First-principles data

Crystal	System	Theory	Remark	Removal energy (at the easiest site found, with any ligands taken from the surface) [eV]
fluorinated bixbyite In2O3(111) slab with 3.4 F_bridge per nm² plus 4.5 adsorbed HF per nm²	removal of one surface atom as InF3(g), 1.78 nm² supercell	RPBE//r²SCAN+rVV10	not checked against measurements; a rebuilt layer, which a real surface needn't reach; an upper bound	1.55
initially bare Ru(0001), after adsorbing 5.3 Cl per nm²	removal of one surface atom as RuCl4(g), 0.76 nm² cell	r²SCAN+rVV10	not checked against measurements; an upper bound	11.10
clean InP(110) surface after uptake of 16.3 H atoms/nm²	removal of one surface atom as InH3(g), 1.47 nm² supercell	RPBE//r²SCAN+rVV10	not checked against measurements; a rebuilt layer, which a real surface needn't reach; an upper bound	2.39
hydroxylated monoclinic HfO2(-111), with 2.3 terminal OH and 2.3 bridging OH per nm², after replacing 4.6 OH per nm² by Cl	removal of one surface atom as HfCl4(g), 1.31 nm² cell	r²SCAN+rVV10	not checked against measurements; an upper bound	8.06